DFT results

iron tribromide (FeBr3) (R-3, no. 148) by r²SCAN+U+rVV10 => density 4.47 g/cc, formation energy with respect to competing phases -29 meV per atom [experiment: density 4.5 g/cm³ (hexagonal)]
Li4FeO5 (P-1, no. 2) by r²SCAN+U => ΔEf -1.70 eV/atom